Computed values

Q: What does mBEEF give for C5 Si3 W2 (Imm2)?
A: The near-Fermi-level density of states (DOS, window half-width ≈ 0.2 eV) is 0.368 states/eV per atom.

Task: estimate the PBEsol result for C3 Mo2 Ti2 (R-3m) (keeping the Zr$_{2}$Mo$_{2}$C$_{3}$ lattice).
Answer: near-Fermi-level density of states (DOS, window half-width ≈ 0.2 eV) 0.545 states/eV per atom

Task: estimate the r²SCAN result for NiFe (R-3m).
Answer: near-Fermi-level density of states (DOS, window half-width ≈ 0.2 eV) 0.926 states/eV per atom, average band velocity magnitude at E$_{F}$ 3.627 10⁵ m/s, degree of spin polarisation around E$_{F}$ -70.64 %, maximum site-projected spin moment 2.889 Bohr magnetons and total energy with respect to the P42/mmc structure 88.34 meV per atom
Measurements on Fe0.5Ni0.5 (alloy, Fm-3m) find an ordered moment of 2.6 μB (for Fe, neutron diffraction and magnetometry).

Task: estimate the r2SCAN+rVV10 result for Bi1 Ga1 S1 (R-3m).
Answer: near-Fermi-level density of states (DOS, window half-width ≈ 0.2 eV) 0.262 states/eV per atom

Q: What does LDA give for Cr2 Mn1 Se6 Si1 (R3) (biaxially strained by -2% in the (0001) plane)?
A: The near-Fermi-level density of states (DOS, window half-width ≈ 0.2 eV) is 0.394 states/eV per atom, the degree of spin polarisation around E$_{F}$ is 27.92 % and the maximum site-projected spin moment is 4.132 Bohr magnetons.

Q: What does HSEsol give for Cu3 Pt2 Rh2 (C2/m)?
A: The near-Fermi-level density of states (DOS, window half-width ≈ 0.2 eV) is 0.622 states/eV per atom.

Task: estimate the PBEsol result for Mn1 Pd2 (Cmcm) (remark: not the ground state).
Answer: near-Fermi-level density of states (DOS, window half-width ≈ 0.2 eV) 0.659 states/eV per atom, degree of spin polarisation around E$_{F}$ 6.19 %, Hill shear modulus 42.35 GPa, E$_{Hill}$ 117.0 GPa, maximum site-projected spin moment 3.907 Bohr magnetons and ν$_{VRH}$ 0.382
In experiments on Mn1 Pd2 (orthorhombic, Pnma), the ordered moment is 4 μB (powder, for Mn, sample with 32 at% Mn, neutron diffraction).

Q: What does r²SCAN give for Co1 H6 K2 Mg1 (P-3m1)?
A: The near-Fermi-level density of states (DOS, window half-width ≈ 0.2 eV) is 0.298 states/eV per atom.